Simulation summary

DFT-PBEsol predicts that Ge3 S4 Zn1 (space group R-3m, no. 166) has a shear modulus (Hill average) of 31.82 GPa, a Young's modulus (Hill average) of 83.96 GPa, an elastic constant C11 of 126.8 GPa, an elastic constant C12 of 56.73 GPa, an elastic constant C13 of 53.47 GPa and an elastic constant C33 of 116.4 GPa.